Simulation summary

Calculations on monoclinic Sc3AlGa2N6 [C2/m] with RPBE (remark: doubtful: it includes the strain energy of another functional's geometry) yield a formation energy referenced to the P4/mmm phases of ScAlN2 and ScGaN2 of -0.910 meV atom⁻¹.